tetragonal barium acetylide was studied in rVV10, where its V/N equals 23.0 Å3/atom.